DFT results

NaBGeO$_4$ in I$\bar{4}$, No. 82 by PBEsol => second-order elastic constant C$_{33}$ 127.0 GPa, second-order elastic constant C$_{44}$ 47.05 GPa, Hill-averaged Poisson ratio 0.278, polycrystalline longitudinal sound velocity 6.616 km/s, v$_t$ (polycrystal) 3.668 km/s, elastic-constant Debye temperature T$_D$ 539.3 K
Mg$_4$IrPtIn$_2$ in P$\bar{6}$m2, No. 187 by PBEsol => second-order elastic constant C$_{33}$ 144.4 GPa, second-order elastic constant C$_{44}$ 23.66 GPa, Hill-averaged Poisson ratio 0.352, polycrystalline longitudinal sound velocity 4.138 km/s, v$_t$ (polycrystal) 1.978 km/s, elastic-constant Debye temperature T$_D$ 247.3 K
ScZnIn in P-62m by PBEsol => second-order elastic constant C$_{33}$ 93.97 GPa, second-order elastic constant C$_{44}$ 55.16 GPa, Hill-averaged Poisson ratio 0.279, polycrystalline longitudinal sound velocity 4.549 km/s, v$_t$ (polycrystal) 2.519 km/s, elastic-constant Debye temperature T$_D$ 312.2 K
TiNbSe in P4/nmm by rVV10 => second-order elastic constant C$_{33}$ 62.19 GPa, second-order elastic constant C$_{44}$ 22.02 GPa, Hill-averaged Poisson ratio 0.254
Mg$_4$PtCu in I422, No. 97 by PBEsol => second-order elastic constant C$_{33}$ 139.4 GPa, second-order elastic constant C$_{44}$ 35.07 GPa, Hill-averaged Poisson ratio 0.319
MgNi$_2$In in P6$_3$/mmc, No. 194 by PBEsol => second-order elastic constant C$_{33}$ 260.6 GPa, second-order elastic constant C$_{44}$ 32.32 GPa, Hill-averaged Poisson ratio 0.317, polycrystalline longitudinal sound velocity 4.984 km/s, v$_t$ (polycrystal) 2.579 km/s, elastic-constant Debye temperature T$_D$ 349.7 K
Sr$_2$Rh$_4$ZnSn$_3$ in P$\bar{4}$m2, No. 115 by HSE06 => second-order elastic constant C$_{33}$ 136.1 GPa, second-order elastic constant C$_{44}$ 33.58 GPa, Hill-averaged Poisson ratio 0.357
Zr3Rh2AuAl3 in P-62m by PBEsol => second-order elastic constant C$_{33}$ 170.7 GPa, second-order elastic constant C$_{44}$ 85.38 GPa, Hill-averaged Poisson ratio 0.326, polycrystalline longitudinal sound velocity 5.412 km/s, v$_t$ (polycrystal) 2.752 km/s, elastic-constant Debye temperature T$_D$ 354.8 K
Ca$_2$AuGa in P4/mmm, No. 123 by PBEsol => second-order elastic constant C$_{33}$ 58.88 GPa, second-order elastic constant C$_{44}$ 36.79 GPa, Hill-averaged Poisson ratio 0.283, polycrystalline longitudinal sound velocity 3.610 km/s, v$_t$ (polycrystal) 1.987 km/s, elastic-constant Debye temperature T$_D$ 231.0 K
Y$_3$ScAg$_2$ in P4/mmm, No. 123 by PBEsol => second-order elastic constant C$_{33}$ 79.39 GPa, second-order elastic constant C$_{44}$ 39.06 GPa, Hill-averaged Poisson ratio 0.292, polycrystalline longitudinal sound velocity 4.143 km/s, v$_t$ (polycrystal) 2.246 km/s, elastic-constant Debye temperature T$_D$ 256.9 K
Ti$_2$WP$_2$ in P4/mbm, No. 127 by r²SCAN => second-order elastic constant C$_{33}$ 290.7 GPa, second-order elastic constant C$_{44}$ 123.3 GPa, Hill-averaged Poisson ratio 0.255, polycrystalline longitudinal sound velocity 6.437 km/s, v$_t$ (polycrystal) 3.690 km/s, elastic-constant Debye temperature T$_D$ 505.4 K
Zr2NbSi2 in P4/mbm by PBEsol => second-order elastic constant C$_{33}$ 241.3 GPa, second-order elastic constant C$_{44}$ 129.1 GPa, Hill-averaged Poisson ratio 0.221, polycrystalline longitudinal sound velocity 6.992 km/s, v$_t$ (polycrystal) 4.184 km/s, elastic-constant Debye temperature T$_D$ 532.6 K